rhombohedral RhF3 (11-20) surface (R-3c, no. 167), 7.3 Å film / BLYP / CBM depth below vacuum 6.57 eV